Computed values

HSE06, as a correction to r²SCAN+rVV10 run on K4ThO4 (space group P-421c), (110) surface finished: HSE06 ionization potential = 3.71 eV, electron affinity χ of the lowest-energy surface calculated with HSE06 = 0.01 eV
HSE06, as a correction to r²SCAN+rVV10 run on PbBrF(110) slab (space group P4/nmm, tetragonal) (remark: about 0.7 eV less on a face of like energy) finished: HSE06 ionization potential = 6.96 eV, EA (HSE06) = 3.42 eV
HSE06, as a correction to r²SCAN+rVV10 run on In7AlAs8 (space group F-43m), (110) surface finished: HSE06 ionization potential = 5.27 eV, electron affinity χ of the lowest-energy surface calculated with HSE06 = 4.39 eV
HSE06, as a correction to r²SCAN+rVV10 run on CuZn2GaTe4(110) slab (space group I-42m, tetragonal) finished: HSE06 ionization potential = 5.36 eV, EA (HSE06) = 3.60 eV
HSE06, as a correction to r²SCAN+rVV10 run on HgGa4As4S(11-20) slab (space group R3m, rhombohedral) finished: HSE06 ionization potential = 5.43 eV, EA (HSE06) = 4.28 eV
HSE06, as a correction to r²SCAN+rVV10 run on Cu2ZnSiTe2S2(100) slab (space group C2, monoclinic) finished: HSE06 ionization potential = 5.03 eV, EA (HSE06) = 3.20 eV
HSE06, as a correction to r²SCAN+rVV10 run on ZnBeSi2N4(010) slab (space group Pc, monoclinic), against: TiO2 (remark: about 0.4 eV less on a face of like energy) finished: HSE06 ionization potential = 7.32 eV, EA (HSE06) = 1.08 eV
HSE06, as a correction to r²SCAN+rVV10 run on AgCdGaTe3 (space group Cm), (010) surface finished: HSE06 ionization potential = 5.09 eV, EA (HSE06) = 4.25 eV
HSE06, as a correction to r²SCAN+rVV10 run on TbBi2O4Br (space group P4/mmm), (001) surface (remark: 4f levels left out) finished: HSE06 ionization potential = 7.35 eV, EA (HSE06) = 5.12 eV
HSE06, as a correction to r²SCAN+rVV10 run on Cu2ZnSiTe2Se2(100) slab (space group C2, monoclinic) (remark: about 0.5 eV more on a face of like energy) finished: HSE06 ionization potential = 4.95 eV, electron affinity χ of the lowest-energy surface calculated with HSE06 = 3.55 eV
HSE06, as a correction to r²SCAN run on Sm3TmO6(110) slab (space group Ia-3, cubic) (remark: from the mean of two faces 0.6 eV apart; 4f levels left out) finished: HSE06 ionization potential = 5.68 eV, EA (HSE06) = 0.61 eV
HSE06, as a correction to r²SCAN+rVV10 run on GdBN2(10-11) slab (space group R-3c, rhombohedral), against: InP finished: HSE06 ionization potential = 5.76 eV, EA (HSE06) = 2.47 eV